DFT results

TiGe2 (space group I4/mmm); hybrid DFT (HSE06) (remark: without LO-TO splitting); top optical phonon: 196 cm⁻¹
TlCl2Br (space group Cm), external pressure of 1.5 GPa; HSE06+D3 (remark: without LO-TO splitting); top optical phonon: 252 cm⁻¹